First-principles data

r²SCAN+rVV10 gives the band of the bend of OH bonded to Si (the lower in wavenumber of 2 such; one mode per cell) at the reacting site after the step Ge-O-H* + Hf(NMe2)4 → Ge-O-Hf(NMe2)3* + HNMe2 (earlier: GeCl4 binds at O-H and loses Cl as HCl, then H2O replaces the grafted group's Cl with OH, releasing HCl (three times)) on α-cristobalite SiO2(101) with 4.9 single silanols per nm² (1.6 nm² cell) (remark: not checked against measurements; the product may have lower forms) an absolute IR intensity A per cell (E-field perpendicular to the surface) of 1.2 km/mol.

HISS predicts that an O vacancy near the interface of SiO2 on both polar faces of 4H-SiC (1.2 Å into the amorphous SiO2 from interface 2, the C face, (000-1), of 4H-SiC against SiO2, total charge 0, reaction: among the atoms of Si-Si + H2, a step that breaks H-H and forms Si-H and Si-H) (remark: one path at one site in one model; a more direct path may be much lower; not checked against measurements) has a transition-state energy relative to the isolated neutral site and gas-phase H2 of 0.79 eV.

DD-r²SCAN gives a vacancy–Y defect pair (V_O–Y_Al) in alpha-Al2O3 (net spin 1 μB at charge -1 and 0 μB at charge -2) (remark: the spin is unsure) a generalized coordinate change ΔQ, charge states -1/-2 of 1.65 amu^½ Å and a largest atom displacement on changing charge state, -1/-2 of 0.20 angstrom.

LAK on r²SCAN geometries gives a Ga atom (bonded to 4 O; 3.22 Å from the defect) at an O vacancy holding one H (charge -1; as H on metal; the missing O was bonded to 1 In and 2 Ga; nearest metals Ga at 1.9 Å, Ga at 1.9 Å, Zn at 3.0 Å, Ga at 3.1 Å and Ga at 3.2 Å) in In-Ga-Zn oxide (amorphous, 1:2:1 metal atomic ratio) (remark: such values missed their lab check; a learned potential made the glass; it may ionize in a larger cell; metals trap two of the electrons, and in HSE06 such forms are almost never as stable as charge +1; includes a lasting rearrangement of the glass) a ⁷¹Ga QCC (C_Q) of 16.2 MHz.

r²SCAN on r²SCAN+rVV10 geometries gives a Mo atom (in Cl2Mo; bonded to 2 Cl, and to 4 Co of the surface) of the adsorbed product of the step MoCl3* → MoCl2* + Cl* (earlier: MoCl5 dissociates at its bond to Cl, then the fragment gives Cl to the face) on Co(0001) (clean surface) (coverage 1.19 per nm²) (remark: the product may have lower forms) an atoms-in-molecules (AIM) charge on Mo in the ground state of 0.98 e and a site-resolved Mo spin moment in the electronic ground state of -0.45 μB.

ωB97X-D3(BJ) predicts that gaseous Ga(CH2CHCH2)(CH3)2 has a net dipole moment of 0.37 D.

r2SCAN meta-GGA gives an In atom (bonded to 5 O; 3.52 Å from the defect) at an O vacancy (charge 0; the missing O was bonded to 3 In; nearest metals In at 1.3 Å, In at 1.7 Å, In at 3.4 Å, Zn at 3.5 Å and In at 3.5 Å) in amorphous indium zinc oxide with an atomic In:Zn ratio of 2:1 (remark: not checked against measurements; a learned potential made the glass; the structure isn't a minimum in HSE06; it may ionize in a larger cell; includes a lasting rearrangement of the glass; with the core hole its sign may differ) an initial-state In 1s binding energy relative to the average for indium in the defect-free film of 0.07 eV and a defect-induced initial-state shift in the In 1s binding energy of the same atom of -0.13 eV.

HSE06 ΔSCF gives an As atom (bonded to 1 As at 2.44 Å, 1 Al at 2.46 Å, 1 Ga at 2.60 Å and 1 In at 2.70 Å; 4.3 Å from the defect's centre; 1.2 Å into the In0.5Ga0.5As from the interface) at a regular As-As bond with added 2 H (charge +2; 1.1 Å into the In0.5Ga0.5As from the interface) in a stack of Al2O3 film on the As-terminated In0.5Ga0.5As(001) substrate (remark: atoms' shifts narrowly missed their lab check; one small model of the interface; the alloy is an ordered stand-in; atoms move off their sites) an As 3d binding energy shift with respect to the same atom without the defect of 1.62 eV.

optB88-vdW on rev-vdW-DF2 geometries gives an ordered monolayer of the carboxylic acid C19H38O2 (R-COOH → RCOO* + ½ H2, R = octadecyl) on unmodified aluminum (111) (4.84 molecules per nm², 1 per cell) (remark: not checked against measurements; noisy by about 0.05 eV) a bare-surface work function Φ_0 of 4.26 eV.

r2SCAN meta-GGA gives Si substituting for Ru at the coincidence interface of RuAl(110) with Ti(0001) (one solute atom per 1.26 nm², matched at 10:18 surface cells, rotated by 5.3°, Ti strained by -2.2% and -4.2%) (remark: not checked against measurements; an idealized interface, with no sites tried inside the Ti; the conductor would break within itself first) a surface segregation energy of a substitutional solute from bulk RuAl onto the RuAl fracture surface (< 0 when bound) of -1.41 eV.

r²SCAN on HSE06 geometries predicts that Ge on Ga's site next to Mn on Ga's site in wurtzite GaN (space group P63mc) (charge 0, spin 5/2, about C1 symmetry, nucleus: Ga with 4 N at 1.90 to 1.96 Å, 3.18 Å from the atom with the most spin) (remark: the isotropic part lacks core polarization; in a test radical the isotropic part was over 25% off the all-electron value) has a ⁶⁹Ga isotropic hyperfine coupling of 10.8 MHz and a dipolar hyperfine coupling T(⁶⁹Ga) (A∥ = A_iso + 2T) of 0.57 MHz.

PBEsol on HSE06 geometries predicts that Ga on As's site next to interstitial H in zinc-blende GaAs (space group F-43m) (charge 0, spin 1/2, about Cs symmetry, nucleus: Ga with 4 As at 2.45 to 2.47 Å, 6.22 Å from the atom with the most spin, mean of 2 alike) (remark: the isotropic part lacks core polarization) has a ⁶⁹Ga isotropic hyperfine coupling of 29.3 MHz and a dipolar hyperfine coupling T(⁶⁹Ga) (A∥ = A_iso + 2T) of 5.16 MHz.

LAK on r²SCAN geometries gives a Zn atom (bonded to 4 O; 3.64 Å from the defect) at an O vacancy (charge 0; the missing O was bonded to 4 Zn; nearest metals Zn at 1.6 Å, Zn at 1.7 Å, Zn at 1.8 Å, Zn at 2.5 Å and In at 3.0 Å) in amorphous In-Zn oxide (In:Zn = 1:5) (remark: such values missed their lab check; a learned potential made the glass; it may ionize in a larger cell; the sign means little, as η is near 1) a ⁶⁷Zn quadrupole coupling constant (C_Q) of -37.0 MHz.

r2SCAN meta-GGA gives a Si–Al defect pair (Si_i–Al_Si) in diamond cubic Si (net spin 1 μB at charge +2 and 0 μB at charge +1) (remark: it has rearranged away from the named sites; one charge would lose its carrier to a band; such values missed their lab check) a relaxation energy in charge state +2, from the equilibrium geometry of charge state +1 of 0.01 eV, a Huang–Rhys S of the final charge state +2 after a vertical transition at the geometry of charge state +1 of 0.29, an effective vibrational energy ħΩ of the charge +2 state along the +2/+1 configuration coordinate of 33 meV, a relaxation energy in charge state +1, from the equilibrium geometry of charge state +2 of 0.01 eV, a Huang–Rhys S of the final charge state +1 after a vertical transition at the geometry of charge state +2 of 0.28 and an effective vibrational energy ħΩ of the charge +1 state along the +2/+1 configuration coordinate of 33 meV.

PBEsol on HSE06 geometries gives an N vacancy (charge +1; 3.4 Å into the amorphous Si3N4 from the interface at the Ga face (0001) of GaN; nearest its centre are Si at 1.6 Å, Si at 1.6 Å and Si at 2.2 Å) in a stack of Si3N4 on the polar faces of GaN (remark: atoms' shifts narrowly missed their lab check; one small model of the interface) a defect-induced initial-state Si 2p core-level shift for one atom 3.3 Å from the defect center of 0.52 eV and a defect-induced initial-state Si 2p core-level shift for one atom 3.4 Å from the defect center of 0.49 eV.

rev-vdW-DF2 gives the reaction Rh(Cp)* → Rh(cyclo[CCHCHCHCH])* + H* on Al/Rh-terminated RhAl(110) precovered with 3.0 Cl per nm² (1.01 nm² cell) (remark: this method puts whole depositions too far uphill) a reaction energy for separately adsorbed reactants and products of 0.35 eV.

r²SCAN+rVV10 with HSE06 band edges predicts that a W atom occupying a Sb lattice site (W_Sb) in BiSbTe3 (space group P2/m, #10) (an ordered alloy, with the pure elements as reservoirs) (remark: an unsure finite-size correction; not checked against measurements) has a formation energy (E_F = E_g/2) of 1.64 eV and a favoured charge state with the Fermi energy at the middle of the band gap of 0.00 e.

ωB97M-V/SMD//B3LYP-D4 gives the Si-Si bond oxidation of SiH(OSiH3)(SiH3)-SiH3 (cluster model of silicon's native oxide) by H2O2 with HF in aqueous solution (3 further explicit waters, etchant at 1 mol/L, its parts already together, multistep oxidation) (remark: this method missed its lab check; the change with temperature is unreliable) a Gibbs free energy barrier at 80 °C (largest rise from the reactants or any preceding minimum) of 117.8 kJ mol⁻¹ and a decadic logarithm of the Eyring–Polanyi rate per bond in s⁻¹ at 80 °C with the pre-formed etchant complex at 1 mol dm⁻³ of -4.6.

optB88-vdW//rev-vdW-DF2 predicts that atomic Ir adsorbed on Ir(111) precovered with 5.8 N per nm² (1.03 nm² cell) (remark: the same calculation in rev-vdW-DF2 missed its lab check on clean surfaces) has a ΔE_form vs. Ir(s) of 1.80 eV and a change in E_ads with respect to the pristine surface (positive = less strongly bound) of 0.07 eV.

optB88-vdW//rev-vdW-DF2 predicts that the reaction Ni(CH3CH(CH2)CH3)Cl* → Ni(CH3C(CH2)CH3)Cl* + H* on Al-terminated Ni2Al3(10-11) (remark: the same calculation in rev-vdW-DF2 missed its lab check; the barrier may be too low, as DFT didn't follow the whole path) has a forward activation barrier from the adsorbed reactant of 0.35 eV.

HSE06 on r²SCAN geometries gives an O atom (neighbours Ga at 1.87 Å (which has 4 O), Ga at 1.89 Å (4 O), Ga at 1.92 Å (3 O); 3.18 Å from the defect) at an O vacancy holding one H (charge 0; as H on metal; the missing O was bonded to 2 Ga and 1 Zn; nearest metals Ga at 1.8 Å, Ga at 2.0 Å, Zn at 2.4 Å, Ga at 3.6 Å and Ga at 3.6 Å) in amorphous Ga-Zn oxide (Ga:Zn = 2:1) (remark: a learned potential made the glass; it may ionize in a larger cell; this form is never the stable one in HSE06) a s-orbital spin population in the atom's PAW sphere of 0.011 electrons and a p-projected spin density integrated over the atomic PAW sphere of 0.034 electrons.

HSE06 hybrid DFT predicts that a Gd atom occupying a Mo lattice site (Gd_Mo) in 2H-MoTe2 (with the pure elements as reservoirs) (remark: a hybrid suits this metal reservoir poorly; the guest's 4f shell is frozen; not checked against measurements) has a formation energy (E_F = E_g/2) of -0.80 eV, a favoured charge state with the Fermi energy at the middle of the band gap of -1 e, an energy of formation for net charge 0 with the electron chemical potential at the VBM of -0.58 eV, an energy of formation for net charge -1 with the electron chemical potential at the VBM of -0.19 eV, an energy of formation for net charge -2 with the electron chemical potential at the VBM of 0.55 eV and an energy of formation for net charge -3 with the electron chemical potential at the VBM of 1.67 eV.

r2SCAN meta-GGA predicts that an O atom (bonded to 2 In and 1 Ga; 2.95 Å from the defect) at an O vacancy (charge 0; the missing O was bonded to 2 In and 2 Ga; nearest metals In at 1.7 Å, Ga at 1.7 Å, In at 2.1 Å, Ga at 2.9 Å and Ga at 3.6 Å) in amorphous indium gallium oxide with an atomic In:Ga ratio of 2:1 (remark: not checked against measurements; a learned potential made the glass; includes a lasting rearrangement of the glass; with the core hole its sign may differ) has an initial-state O 1s binding energy relative to the average for oxygen in the defect-free film of -0.39 eV and a defect-induced initial-state shift in the O 1s binding energy of the same atom of -0.19 eV.

DD-PBE0 on HSE06 geometries predicts that Pt on Zr's site in monoclinic ZrO2 (space group P21/c) (charge +2, spin 1, about C1 symmetry, nucleus: Zr with 7 O at 2.05 to 2.28 Å, 3.72 Å from the atom with the most spin) (remark: hardly checked against measurements for such a metal; a lower, rearranged state exists; the isotropic part is numerically unsure by about 3 MHz; the isotropic part lacks core polarization) has an a_iso(⁹¹Zr) of -6.42 MHz.

HISS predicts that a H–vacancy defect pair (H_i–V_Ga) in β-Ga2O3 (space group C2/m, #12) (on the Ga site with 4 O neighbours at a mean 1.84 Å, net spin 1 μB at charge -1 and 0 μB at charge -2, in a metastable form at charge -2) (remark: this method missed its lab check) has a transition level ε(1-/2-) measured from the VBM of 2.91 eV and a transition level ε(1-/2-) measured down from the CBM of 2.48 eV.

PW6B95-D3(BJ)//ωB97X-D3(BJ) predicts that the encounter complex in the gas-phase protolytic reaction of WBr5 with H2O2 yielding W(OOH)Br4 and HBr (doublet) (remark: not checked against measurements; strong spin-orbit coupling is left out) has a H(298 K) − ΣH(free reactants, 298 K) of -56.0 kJ mol⁻¹.

ωB97M-V//r²SCAN+rVV10 gives the ligand transfer F* + SiCl4 → Cl* + SiFCl3, which hands Cl to a top In atom (originally bonded to 3 O and 3 F) on bixbyite-structure In2O3(111) fluorinated to 3.4 F per nm² (1.78 nm² cell) (remark: r2SCAN+rVV10 missed its lab check on barriers; the reagent may bind far more strongly at the surface's O) an E_a from the adsorbed state of 0.76 eV and an effective activation energy E_a,eff (largest uphill climb from any state to a later one, desorption included) of 0.76 eV.

LC-ωPBE-D3(BJ)/SMD//B3LYP-D4 gives the oxidative attack of HO2⁻ on the Si–Si bond of the SiH2(OH)–SiF3 cluster model of Si in water (3 further explicit waters, etchant at 1 mol/L, multistep oxidation) (remark: this method missed its lab check; the change with temperature is unreliable; counts from a minimum that may not be reached) a log10 of the pseudo-first-order Eyring rate constant per bond in s⁻¹ at 80 °C and 1 mol/L etchant of 3.4.

r²SCAN+rVV10 gives the reaction Fe(hfac)* + Cl* + Hhfac(g) → Fe(hfac)2* + HCl(g) at a top Fe atom (originally bonded to 5 Cl) on (10-14)-oriented FeCl2 surface (1.50 nm² cell) (remark: not checked against measurements) a reaction energy of the ligand's uptake of 0.04 eV.

r²SCAN on HSE06 geometries gives an O–B defect pair (O_N–B_N) in hexagonal BN (at the measured lattice, charge 0, spin 1/2, about C1 symmetry, nucleus: B with 3 B at 1.55 to 1.58 Å, part of the defect and with the most spin) a ¹¹B quadrupolar coupling constant C_Q of 4.38 MHz and a net spin within the atom's Voronoi cell of 0.431 electrons.

r²SCAN ΔSCF on r²SCAN+rVV10 geometries predicts that a C atom (in C6H16HfN2; bonded to 3 H and C; 2.7 Å above the adsorbate-free surface's top heavy atom) of the adsorbed product of the step O-H* + O-Hf(NEtMe)3* → (O)2Hf(NEtMe)2* + HNEtMe (earlier: Hf(NEtMe)4 binds at O-H and loses NEtMe as HNEtMe) on non-crystalline InGaZnO4 carrying 6.9 OH per nm² of surface (coverage 0.86 per nm²) (remark: not checked against measurements; one small patch, and a learned potential made the glass; the surface is metastable, as it has a lower form; the product may have lower forms) has a C 1s binding energy shift relative to C bonded to 3 H and one C in gas-phase Hf(NEtMe)4 of 0.24 eV, an initial-state component of the C 1s core-level binding energy shift, referenced to C bonded to 3 H and C in isolated gas-phase Hf(NEtMe)4 of 0.97 eV and a final-state (screening) contribution to the C 1s core-level shift relative to C bonded to 3 H and C in gaseous Hf(NEtMe)4 of -0.73 eV.

r2SCAN meta-GGA predicts that near-interface V_O, SiO2 on the polar faces of GaN (3.0 Å into the amorphous SiO2 from interface 1, the Ga face, (0001), of GaN against SiO2, total charge 0, reaction: Si-Si + H2O → Si-OH + H-Si) (remark: one path at one site in one model; may include a change elsewhere in the stack; not checked against measurements) has an initial-state energy relative to the isolated neutral site and gas-phase H2O of -0.76 eV, a transition-state energy relative to the isolated neutral site and gas-phase H2O of 0.24 eV and an energy of the final state with respect to the neutral site plus free H2O of -1.57 eV.